1. Al2Co2RhRuTa2 (No. 115): WC DOS within ~0.4 eV of EF 0.694 states/eV per atom, DOS spin polarization near EF 16.31 %, largest local magnetic moment (spin contribution) 0.828 μB
2. Y3IrO7 (Cmcm): r2SCAN+rVV10 DOS within ~0.4 eV of EF 0.228 states/eV per atom, DOS spin polarization near EF -81.94 %, largest local magnetic moment (spin contribution) 0.996 μB
3. Ta5HfC6 (No. 123): HISS DOS within ~0.4 eV of EF 0.226 states/eV per atom
4. Pd3Cr (No. 69), neutral O_i center, 32 atoms/cell: GGA-PBEsol DOS within ~0.4 eV of EF 1.103 states/eV per atom, net spin magnetization integrated over the cell 0.090 μB, largest local magnetic moment (spin contribution) 2.836 μB
5. Mn4NbZr (No. 216), Ti_Nb center, 1 out of 4: r²SCAN (remark: doubtful) DOS within ~0.4 eV of EF 0.932 states/eV per atom, DOS spin polarization near EF 20.59 %, net spin magnetization integrated over the cell 21.67 μB, largest local magnetic moment (spin contribution) 1.997 μB
6. Au5Ta (No. 38), neutral v_Au center (site 3 of 5), 36 atoms/cell: r2SCAN+rVV10 DOS within ~0.4 eV of EF 0.486 states/eV per atom
7. IrTiGe (No. 62), neutral v_Ir center, 24 atoms/cell: HISS DOS within ~0.4 eV of EF 0.395 states/eV per atom
8. Sc4C2Bi (No. 166), W_Sc center (site 2 of 2), dopant: W, 6.25%: HSE DOS within ~0.4 eV of EF 0.457 states/eV per atom
9. Pd2IrTe6 (No. 162): BEEF-vdW DOS within ~0.4 eV of EF 0.428 states/eV per atom
10. CuAuBa (No. 187), Cd_Au center, 1 out of 8: GGA-PBEsol (remark: doubtful) DOS within ~0.4 eV of EF 0.436 states/eV per atom
11. Al2Pd5 (No. 2): HSE DOS within ~0.4 eV of EF 0.289 states/eV per atom
12. MnNi2Al4 (R-3m), Ag substituting for Ni, 1 in 8: DFT-LDA DOS within ~0.4 eV of EF 0.590 states/eV per atom, DOS spin polarization near EF -43.96 %, net spin magnetization integrated over the cell 5.175 μB, largest local magnetic moment (spin contribution) 1.609 μB